* Mg-decorated Σ11 (332)[11̄0] STGB of FCC Al, on Al sites, solute coverage 2.67 atoms/nm²: r²SCAN shortest Mg-Mg distance 2.82 Å, shortest Mg-Al distance 2.91 Å, expansion normal to the boundary, relative to the clean one 0.07 Å